Calculated properties

When Al2Co2Se2S3 (space group C2) is calculated with r2SCAN, the calculated energy band gap is 1.16 eV.
We ran r2SCAN on V2K2Br5F (space group P2_1) and found that its calculated energy band gap is 2.38 eV.
We ran r2SCAN on Fe36B11 (space group Pm) and found that its calculated energy band gap is 0.00 eV.
We ran r2SCAN+rVV10 on Tl2Ge(BO3)2 (space group R-3) and found that its calculated energy band gap is 2.99 eV.
When ThAl2CdO6 (space group R32) is calculated with HSE06, the calculated energy band gap is 4.65 eV.
We ran r2SCANh on BaSr4S5 (space group R-3m) and found that its calculated energy band gap is 3.32 eV.
We ran HSE06 on AgLuBr4 (space group P2/c) and found that its calculated energy band gap is 4.06 eV.
We ran HSE06 on Zn4CsAs3 (space group P4/mmm) and found that its calculated energy band gap is 0.61 eV.
We ran r2SCAN on W4Re2C5 (space group R-3m) and found that its calculated energy band gap is 0.00 eV.
We ran HSE06 on Pa2O4S (space group R-3m) and found that its calculated energy band gap is 2.16 eV.
When TeS2 (space group P-3m1) is calculated with r2SCAN+rVV10, the calculated energy band gap is 0.36 eV.
When BeBaSiO4 (space group Cm) is calculated with PBE0, the calculated energy band gap is 7.08 eV.
When Hf2Ba3O7 (space group I4/mmm) (NM calculation) is calculated with HSE06, the calculated energy band gap is 5.18 eV.
When ReNaO4 (space group I4_1/amd) is calculated with HSE06, the calculated energy band gap is 5.80 eV.
We ran HSE06 on BiReO5 (space group P21) and found that its calculated energy band gap is 3.90 eV.
We ran r2SCAN on Be9Cu8Sc2 (space group R-3m) and found that its calculated energy band gap is 0.00 eV.
When CuLuTe2 (space group R3m) is calculated with HSE06, the calculated energy band gap is 1.01 eV.
We ran GW (G0W0@r2SCAN) on H3OMgAlF6 (space group Ima2) and found that its calculated energy band gap is 12.45 eV.
We ran r2SCAN on OsInBa2O6 (space group Fm-3m) and found that its calculated energy band gap is 1.17 eV.
When Pd5Mg4Gd (space group P4/m) is calculated with r2SCAN, the calculated energy band gap is 0.00 eV.
When rhombohedral BiI3 is calculated with G0W0 with spin-orbit coupling, the calculated energy band gap is 2.34 eV. In the lab, BiI3 (R-3) shows a band gap of 1.78 eV (rhombohedral, indirect).
We ran r2SCAN on MnKO4 (space group Pnma) and found that its calculated energy band gap is 2.25 eV.
When PBrCl4 (space group R3m) is calculated with r2SCAN+D4, the calculated energy band gap is 2.99 eV.
When Cs4GeSi3 (space group Cc) is calculated with HSE06, the calculated energy band gap is 2.03 eV.